Simulation summary

HSE06 gives KRbAgRhF6 [F-43m] (remark: doubtful: it includes the strain energy of another functional's geometry) an energy of mixing from Rb2AgRhF6 and K2AgRhF6 in the Fm-3m structure of 0.512 meV/atom.